Zr2Si2TeSe (P4mm), under biaxial strain of +2% in the (110) plane, other dimensions fixed
functional: HSE06
density of states within about 0.2 eV of the Fermi level: 0.113 states/eV per atom
energy relative to the unstrained cell: 7.986 meV/atom
mean in-plane stress, positive in tension: 2.961 GPa

Y2TeSe (R3m), +1.5% uniaxial strain along [11-20], other dimensions held
functional: HSE06
density of states within about 0.2 eV of the Fermi level: 0.105 states/eV per atom
energy relative to the unstrained cell: 2.146 meV/atom
uniaxial stress, positive in tension: 1.718 GPa